Formula & Space group & Case & Theory & Result \\
\hline
MoPo$_{2}$Te$_{2}$ & P$\bar{6}$m2, #187 & - & r2SCAN+rVV10 & maximum plasma frequency over all directions 5.33 eV; in-plane averaged ω$_{p}$ 5.33 eV \\
BaSrNb2O6 & Fm-3m & wavelength: 633, thickness: 10 & PBEsol & average C$_{abs}$/V of a small sphere in water (λ = 400–700 nm) 9.2 μm² per μm³; average C$_{abs}$/V of a small sphere in water (λ = 700–1350 nm) 49.2 μm² per μm³; avg. imaginary dielectric constant from band-to-band transitions (800–2500 nm) 0.3 \\